Calculated properties

the reaction SiFI2* → SiI2* + F* on Ru/Si-terminated CsCl-type RuSi(110)
functional: harmonic transition-state theory on RPBE//rev-vdW-DF2
base-10 logarithm of the forward reaction rate constant in s⁻¹ at 200 °C: 0.1
base-10 logarithm of the forward reaction rate constant in s⁻¹ at 300 °C: 2.3
base-10 logarithm of the forward reaction rate constant in s⁻¹ at 400 °C: 3.8
lg(k_rev/s⁻¹) at 300 °C, site-normalised, unit coverages: 11.8

the reaction Mo(cyclo[C(CHCH3)CHCHCHCHCH])(PhEt)* → Mo(PhEt)* + cyclo[C(CHCH3)CHCHCHCHCH]* on Mo(321), PhEt: ethylbenzene
functional: harmonic transition-state theory on optB88-vdW//rev-vdW-DF2
remark: the same calculation in rev-vdW-DF2 missed its lab check on barriers; only an estimate, as no saddle converged
lg(k_rev/s⁻¹) at 300 °C, site-normalised, unit coverages: -7.5

hydroxylated monoclinic HfO2(-111), with 2.3 terminal OH and 2.3 bridging OH per nm², surface Hf atom (bonded to 6 O, and to Xe of the adsorbate; 1.9 Å below the adsorbate-free surface's top heavy atom) beside reacted XeF2 (split into Xe (on Hf) and 2 × F (on Hf)), coverage 0.76 per nm²
functional: HSE06 ΔSCF on r²SCAN+rVV10 geometries
remark: its lab check passed, but had no case like this; its calibration, in a metal, may not carry over; other products may be lower; less sure for a transition metal in a compound
binding energy Eb of the hafnium 4f7/2 level with respect to the vacuum level of the surface without adsorbates (calibrated to one measured line): 21.37 eV

amorphous SiO2 surface with 4.1 OH nm⁻², etch step (*O)2SiF(OH) + HF(g) + NH3(g) → (*O)SiF2(OH) + *OH + NH3(g) (HF breaking the Si-O back bond, with NH3 as the proton's relay), bonded neighbors of one Si in the initial state: F (1.59 Å), O (1.59 Å), O (1.61 Å), O (1.63 Å), lateral cell area 1.45 nm²
functional: HSE06-D3(BJ)//r²SCAN+rVV10
remark: not checked against measurements; one patch of a glass that a learned potential made; one site of one small amorphous model; the reference surface relaxed to a lower form; the surface is metastable, as it has a lower form
E_ads of both molecules together before reaction (negative if bound): -1.46 eV
reaction energy at infinite separation of both reactants and products: -0.28 eV
reaction energy from the separated reactants to the separated products, at the best site found: -0.62 eV
reaction energy before product desorption, relative to the separated reactants: -1.05 eV

zirconium diboride (P6/mmm, hexagonal), V_B^0 center, μ_B taken from the elemental phase
functional: r²SCAN+rVV10 on rescaled r²SCAN geometries
remark: not checked against measurements
E_f: 3.28 eV

Mo on Al's site in a stack of amorphous Al2O3 between Mo(110) electrodes with 6.2 more O per nm², 4-fold O-coordinated site in a-Al2O3, 9.5 Å from the electrode's outermost plane at interface 2, 8.9×10¹³ cm⁻²
functional: HSE06
remark: one site in one model; includes a wider rearrangement of the stack; a hybrid's energy for a metal is a doubtful reference; not checked against measurements
formation energy at the electrode's Fermi level (against bcc Mo and fcc Al): 5.19 eV

adatom of phosphorus on the CoSi2(111) surface terminated by silicon atoms, 2.0 × 10¹⁴ P atoms/cm², lowest-energy position
functional: RPBE on rescaled rev-vdW-DF2 geometries
remark: the same calculation in rev-vdW-DF2 missed its lab check on pure metals; the thin clean slab is slightly more stable with its upper planes slid
E_ads(P) vs. PH3(g) − 3/2 H2(g) (exothermic if < 0): -0.24 eV

P21/c monoclinic phase of Hf0.5Zr0.5O2 with Ce dopants occupying 6.25% of cation sites, polar-phase (111) in-plane lattice, ε∥ = +1%, this phase in its lowest-energy epitaxial orientation, single quasirandom Hf15Zr15Ce2O64 supercell
functional: r²SCAN+rVV10
remark: not checked against measurements
orientationally averaged static dielectric constant, clamped cell: 21.0
out-of-plane static permittivity at fixed strain, long axis about 55° and twofold axis about 55° from the film normal, with the normal inside the obtuse monoclinic angle: 22.2
one third of the trace of the optical dielectric tensor: 5.04
lowest eigenvalue of the clamped static dielectric tensor: 18.7
intermediate principal static dielectric constant at constant strain: 21.3
maximum principal static dielectric constant, strain-clamped: 22.8

amorphous SiO2/amorphous InGaZnO4 heterostructure, Ga vacancy with added H (charge +1; spin moment 1 μB; 2.8 Å into the amorphous InGaZnO4 from the interface; nearest its centre are H at 0.7 Å, O at 1.5 Å and O at 1.9 Å) in a stack
functional: PBEsol on HSE06 geometries
remark: atoms' shifts narrowly missed their lab check; one small model of the interface; includes a wider rearrangement of the stack
defect-induced chemical shift of the oxygen 1s binding energy (initial state, one atom, 2nd highest value among 3 environments at 3.5 Å from the defect centre): 0.14 eV
initial-state ΔBE(O 1s) due to the defect (single atom, highest ΔBE of 3 site types 3.5 Å from defect center): 0.21 eV
defect-induced ΔEB(O 1s) (initial state, one atom 3.6 Å from the defect center, lower of 2 distinct values there): 0.06 eV
defect-induced initial-state O 1s binding-energy shift for one atom 3.6 Å from the defect center (higher-valued of 2 site types at that distance): 0.45 eV
defect-induced initial-state Ga 2p core-level shift for one atom 3.7 Å from the defect center: 0.56 eV
defect-induced initial-state O 1s core-level shift for one atom 3.9 Å from the defect center: 0.21 eV

indium gallium zinc oxide (R3m, rhombohedral), vanadium incorporated on the indium sublattice, ordered cell, q = +2, no phonon-electron scattering, n_def = 1e20 cm⁻³, isotropic average
functional: HSE06 (partly with r²SCAN force constants) + T-matrix and Boltzmann transport
remark: the same calculation in r2SCAN missed its lab check on dopants that give free carriers; the defect's scattering is probably a little low; the change in the bonds probably reaches beyond the atoms calculated; the real, disordered material conducts heat much less well; probably a little high, from the phonon mesh
relative decrease in lattice thermal conductivity κL at room temperature: 28 %
defect-induced thermal resistivity at room temperature: 15 m K/kW

amorphous InZnO_x (In/Zn = 1/1), O atom (bonded to 3 In and 1 Zn at 1.91 to 2.20 Å), quenched, defect-free, sample ID 3
functional: r²SCAN with semicore states
remark: such values missed their lab check; a learned potential made the glass
electric quadrupole coupling constant C_Q of the O-17 nucleus: -1.44 MHz

O-site N in amorphous Ga-Zn mixed oxide ([Ga]:[Zn] = 5:1), O site, first coordination shell in the undefected structure: 3 Ga at 1.87, 1.93, 1.95 Å
functional: HSE06
remark: a learned potential made the glass; not checked against measurements, and a related check on crystals missed; a single hole may be bound too weakly; one site in one model
Ec − ε(+1/0): 1.39 eV
Ec − ε(0/−1): 1.41 eV
ε(+1/0) − Ev: 1.95 eV
ε(0/−1) − Ev: 1.94 eV